Within HSE06 hybrid DFT, a complex of interstitial K and a C-for-O substitution (K_i–C_O) in α-quartz silica (charge +1, spin 1, about C1 symmetry, nucleus: Si with 4 O at 1.61 to 1.62 Å, 4.32 Å from the atom with the most spin) is found to have a local spin population from Voronoi analysis of 0.003 electrons, a Ns↑ − Ns↓ in the atom's PAW sphere of 0.001 electrons, a spin-up minus spin-down p occupation in the atom's PAW sphere of 0.001 electrons and an integrated d spin density inside the atomic PAW sphere of 0.001 electrons.
A complex of interstitial Cu and a Sc-for-Hf substitution (Cu_i–Sc_Hf) in m-hafnium oxide (charge -1, spin 1/2, about C1 symmetry, nucleus: Cu with 3 O at 1.94 to 2.27 Å, 1 Sc at 2.58 Å and 3 Hf at 2.58 to 2.75 Å, part of the defect and with the most spin) was studied in r2SCAN on HSE06 geometries (remark: this charge is never the stable one), where its local spin population from Voronoi analysis equals 0.264 electrons.